Calculated properties

At the r2SCAN+rVV10 level, NbSbSe4 in P-6m2 shows a volume of 24.5 Å³ per atom.

At the DFT-r2SCAN level, TaIrSi(1 1 1) surface in Pnma shows a surface energy of 2.65 J/m².

At the DFT-r2SCAN level, Ca2MgO3 in P21/m shows a formation energy of -3.05 eV per atom.

At the r2SCAN+rVV10 level, ZrWO5 in Pnma shows a net magnetic moment of 0.00 μB per atom.

At the DFT-r2SCAN level, W3O5 in P-1 shows a formation energy of -1.85 eV per atom.

According to DFT-r2SCAN, Sc2PtGe in P21/m has a density of 7.78 g/cm³, an energy above competing phases of -25 meV/atom, a cohesive energy of 5.54 eV/atom and a states at Fermi level of 0.13 per eV per atom.

According to r2SCAN+D4, Bi6Po2Te4Se3 in P-3m1 has a net magnetic moment of 0.00 μB per atom.

According to r2SCAN+rVV10, InThMo2N5 in P21/m has a net magnetic moment of 0.00 μB per atom.